Computed values

Calculations on Ag_Cd in CdPbSSe [P3m1] (1 of 9 replaced) with DFT-LDA (remark: doubtful: it includes the strain energy of another functional's geometry) yield an energy of substitution of 1.10 eV. Calculations on Ti_Sn (8-fold site) in shandite Ni3S2Sn2 (1 of 8 replaced) with GGA-PBE (remark: doubtful: it includes the strain energy of another functional's geometry) yield an energy of substitution of -0.12 eV. Calculations on I_S (next to 3 Mo) in MoS2Se6W3 [P3m1] (1 of 6 replaced) with PBE+D3(BJ) yield an energy of substitution of 1.67 eV. With SCAN, we obtain for Sn_Ga in GaIn2Sb3 [Cm] (1 of 5 replaced) (remark: doubtful: it includes the strain energy of another functional's geometry) an energy of substitution of 0.52 eV. With MACE-MPA-0+D3(BJ) (machine-learned potential), we obtain for N_O (site 3 of 6) in CdMgO6Zn4 [P3m1] (1 of 18 replaced) an energy of substitution of 4.32 eV. Calculations on Mg_Ag in 2H-Ag (1 of 36 replaced) with GGA-PBE (remark: doubtful: it includes the strain energy of another functional's geometry) yield an energy of substitution of -0.81 eV. With GGA-PBEsol, we obtain for Pb_Sb (site 2 of 2) in a sheet of GeSb2SeTe3 (+1% in-plane biaxial strain, 1 in 8 substituted) an energy of substitution of -0.08 eV. Calculations on Cd substituting for Al in GaAlAsSb [P3m1] (1 in 9) with SCAN (remark: doubtful: it includes the strain energy of another functional's geometry) yield an energy of substitution of 0.98 eV. With r2SCAN+rVV10, we obtain for Pb_In in ordered In0.5Ga0.5Sb [P3m1] (1 of 9 replaced) (remark: doubtful) an energy of substitution of 1.00 eV. With PBE+D3, we obtain for Cd substituting for Au (site 1 of 3) in Au5CuSn6 [C2/m] (1 in 15) (remark: doubtful: it includes the strain energy of another functional's geometry) an energy of substitution of 0.37 eV. With r²SCAN, we obtain for Cd_Zn in hexagonal close-packed Zn (1 of 36 replaced) (remark: doubtful) an energy of substitution of 0.83 eV. Calculations on Bi substituting for Mg (site 1 of 2) in Mg3Zn2O5 [I4/mmm] (1 in 15) with DFT-LDA (remark: doubtful: it includes the strain energy of another functional's geometry) yield an energy of substitution of 7.99 eV. With GGA-PBE, we obtain for Cd substituting for In (next to 1 S and 3 Te) in In2Te2S [Cm] (1 in 12) an energy of substitution of -0.03 eV. Calculations on Te substituting for Se in chalcopyrite CuAlSe2 [I-42d] (1 in 16) with GGA-PBE (remark: doubtful: it includes the strain energy of another functional's geometry) yield an energy of substitution of 0.76 eV. Calculations on In_Al (next to 12 Al) in Al3Cu [P4/mmm] (1 of 24 replaced) with r²SCAN yield an energy of substitution of 0.78 eV. With SevenNet-l3i5 (machine-learned potential), we obtain for Ti_Hf in ordered Hf0.5Zr0.5C [R-3m] (1 of 7 replaced) an energy of substitution of 0.55 eV. Calculations on Pt_Ru in NiRuSi4 [P4/mmm] (1 of 4 replaced) with vdW-DF-cx (remark: doubtful: it includes the strain energy of another functional's geometry) yield an energy of substitution of -0.57 eV. With LAK, we obtain for Cl_N (next to 2 Nb and 4 Ta) in N3NbTa2 [Amm2] (1 of 15 replaced) (remark: doubtful: it includes the strain energy of another functional's geometry) an energy of substitution of 5.73 eV. With AM05, we obtain for Ge_Al (next to 4 P) in Al2AsIn2P3 [Pmm2] (1 of 8 replaced) (remark: doubtful: it includes the strain energy of another functional's geometry) an energy of substitution of 1.81 eV. Calculations on Ta_Nb in NbS2Se2W [P-6m2] (1 of 4 replaced) with vdW-DF-cx (remark: doubtful: it includes the strain energy of another functional's geometry) yield an energy of substitution of 0.11 eV. Calculations on Ga_Al (site 1 of 3) in Al3Hf [C2/m] (1 of 24 replaced) with PW91 (remark: doubtful: it includes the strain energy of another functional's geometry) yield an energy of substitution of 0.00 eV. Calculations on B_C in CHfN3Zr3 [P3m1] (1 of 4 replaced) with optB88-vdW (remark: doubtful: it includes the strain energy of another functional's geometry) yield an energy of substitution of 1.36 eV. With SevenNet-l3i5 (machine-learned potential), we obtain for O_F in griceite (FLi) (1 of 16 replaced) an energy of substitution of 4.01 eV. With SevenNet-l3i5 (machine-learned potential), we obtain for Cl_Se in antifluorite Li2Se (1 of 16 replaced) an energy of substitution of -0.17 eV.